{"compound": "O-covered Ir(111) (0.25 ML, fcc sites, 2×2)", "system": "surface O atom (bonded to Ir, and to C of the adsorbate; 0.9 Å above the adsorbate-free surface's top heavy atom) beside reacted hexafluorobutadiene (split into F (on Ir) and C4F5 (on Ir and O)), surface coverage 0.98 nm⁻²", "method": "RPBE ΔSCF on r²SCAN+rVV10 geometries", "remark": "its lab check passed, but had no case like this; other products may be lower", "core-level O 1s binding energy (from the Fermi level, calibrated to one measured line) [eV]": 531.74}
{"compound": "OH-terminated α-cristobalite SiO2(101) bearing 4.9 single Si–OH groups per square nanometer", "system": "O atom (in C2H7HfO2; bonded to C and Hf; accepting an H bond from O; one of 2 alike) of the adsorbed product of the step O-Hf(OMe)3* → O-HfH(OMe)2* + H2C=O (earlier: Hf(OMe)4 monomer binds at O-H and loses OMe as MeOH), surface coverage 0.61 nm⁻²", "method": "HSE06 ΔSCF on r²SCAN+rVV10 geometries", "remark": "its lab check passed, but had no case like this; the product may have lower forms", "core-level O 1s binding energy (from the vacuum level of the adsorbate-free surface, calibrated to one measured line) [eV]": 537.11, "core-level O 1s binding-energy shift (relative to the substrate's own line) [eV]": -0.84}
{"compound": "amorphous Al2O3 surface at a coverage of 7.2 OH per nm²", "system": "surface O atom (bonded to H and Al, and to Si of the adsorbate; 0.1 Å below the adsorbate-free surface's top heavy atom) beside intact adsorbed SiHCl3, surface coverage 0.90 nm⁻²", "method": "PBEsol ΔSCF on r²SCAN+rVV10 geometries", "remark": "its lab check passed, but had no case like this; one small patch, and a learned potential made the glass; the surface is metastable, as it has a lower form; at best metastable, as a reacted form is lower; a bond of the surface opens", "core-level O 1s binding energy (from the vacuum level of the adsorbate-free surface, calibrated to one measured line) [eV]": 538.23, "core-level O 1s binding-energy shift (relative to the substrate's own line) [eV]": 2.19}
{"compound": "monoclinic ZrO2(010) slab contacted on both sides by TiN(001), with a surplus of 5.5 O atoms nm⁻²", "system": "O atom (bonded to 3 Zr at 2.08 to 2.24 Å and 1 La at 2.34 Å; bonded to the added La; 4.6 Å into the monoclinic ZrO2(010) from the electrode's outer plane) at La on Zr's site (2.8 Å into the monoclinic ZrO2(010) from the electrode's outer plane) in a stack", "method": "r²SCAN ΔSCF", "remark": "atoms' shifts narrowly missed their lab check; one small model of the interface; includes a wider rearrangement of the stack; the oxide's binding energies are probably too high", "core-level O 1s binding energy (from the Fermi level, calibrated to one measured line) [eV]": 530.53}
{"compound": "pristine monoclinic HfO2(-111)", "system": "O atom (bonded to C, and to Hf of the surface; O-C 1.27 Å, O-surface Hf 2.19 Å) of intact adsorbed Mo(CO)6, surface coverage 0.76 nm⁻²", "method": "HSE06 ΔSCF on r²SCAN+rVV10 geometries", "remark": "its lab check passed, but had no case like this", "core-level O 1s binding energy (from the vacuum level of the adsorbate-free surface, calibrated to one measured line) [eV]": 536.40, "core-level O 1s binding-energy shift (relative to the substrate's own line) [eV]": 0.91}
{"compound": "hydroxylated (0001) surface of wurtzite ZnO with 5.6 bridging OH groups per nm²", "system": "surface O atom (bonded to Zn, and to W of the adsorbate; 0.5 Å above the adsorbate-free surface's top heavy atom) beside the adsorbed product of the step O-H* + WF6 → O-WF5* + HF, surface coverage 0.92 nm⁻²", "method": "r²SCAN ΔSCF on r²SCAN+rVV10 geometries", "remark": "its lab check passed, but had no case like this; the slab has an unscreened polarization field; the slab's own field lowers the top's lines by roughly 0.2 eV against the substrate's; the product may have lower forms; less sure, as electrons probably drifted into a level that the hole pulls down", "core-level O 1s binding energy (from the vacuum level of the adsorbate-free surface, calibrated to one measured line) [eV]": 533.84, "core-level O 1s binding-energy shift (relative to the substrate's own line) [eV]": 0.57}
{"compound": "OH-terminated m-ZrO2(-111) (4.5 bridging OH nm⁻²)", "system": "surface O atom (bonded to O and 3 Zr; 1.1 Å below the adsorbate-free surface's top heavy atom) beside reacted F2 (split into 2 × F (on Zr)), surface coverage 0.75 nm⁻²", "method": "HSE06 ΔSCF on r²SCAN+rVV10 geometries", "remark": "its lab check passed, but had no case like this; other products may be lower; less sure, as electrons probably drifted into a level that the hole pulls down", "core-level O 1s binding energy (from the vacuum level of the adsorbate-free surface, calibrated to one measured line) [eV]": 537.84, "core-level O 1s binding-energy shift (relative to the substrate's own line) [eV]": 3.21}
{"compound": "adsorbate-free Ru(0001)", "system": "O atom (in O2Ru; bonded to Ru) of reacted RuO4 (split into O2Ru (on Ru) and 2 × O (on Ru)), surface coverage 0.99 nm⁻²", "method": "RPBE ΔSCF on r²SCAN+rVV10 geometries", "remark": "its lab check passed, but had no case like this; other products may be lower", "core-level O 1s binding energy (from the Fermi level, calibrated to one measured line) [eV]": 529.35}
{"compound": "amorphous InGaZnO4 surface at a coverage of 6.9 OH per nm²", "system": "surface O atom (bonded to Zn and Ga, and to Si of the adsorbate; 0.5 Å below the adsorbate-free surface's top heavy atom) beside intact adsorbed Si(OEt)4, surface coverage 0.86 nm⁻²", "method": "r²SCAN ΔSCF on r²SCAN+rVV10 geometries", "remark": "its lab check passed, but had no case like this; one small patch, and a learned potential made the glass; the surface is metastable, as it has a lower form; partly dissociated, with a bond stretched by over 18%; a bond of the surface opens", "core-level O 1s binding energy (from the vacuum level of the adsorbate-free surface, calibrated to one measured line) [eV]": 535.68, "core-level O 1s binding-energy shift (relative to the substrate's own line) [eV]": 1.13, "initial-state part of the O 1s shift (relative to the substrate's own line) [eV]": 0.29, "final-state (screening) part of the O 1s shift (relative to the substrate's own line) [eV]": 0.84}
{"compound": "pristine AlN(10-10)", "system": "O atom (bonded to H and O, and to Al of the surface) of intact adsorbed H2O2, surface coverage 1.08 nm⁻²", "method": "r²SCAN ΔSCF on r²SCAN+rVV10 geometries", "remark": "its lab check passed, but had no case like this; at best metastable, as a reacted form is lower; less sure, as electrons probably drifted into a level that the hole pulls down", "core-level O 1s binding energy (from the vacuum level of the adsorbate-free surface, calibrated to one measured line) [eV]": 539.83}
{"compound": "pristine CoSi2(111) terminated by a complete Si–Co–Si triple layer", "system": "O atom (bonded to C; O-C 1.14 Å) of intact adsorbed CoCp(CO)2, surface coverage 0.91 nm⁻²", "method": "r²SCAN ΔSCF on r²SCAN+rVV10 geometries", "remark": "its lab check passed, but had no case like this; partly dissociated, with a bond stretched by over 18%", "core-level O 1s binding energy (from the Fermi level, calibrated to one measured line) [eV]": 533.01}
{"compound": "adsorbate-free W(110)", "system": "O atom (bonded to H and C, and to W of the surface) of intact adsorbed MeOH, surface coverage 0.88 nm⁻²", "method": "r²SCAN ΔSCF on r²SCAN+rVV10 geometries", "remark": "its lab check passed, but had no case like this", "core-level O 1s binding energy (from the Fermi level, calibrated to one measured line) [eV]": 533.56}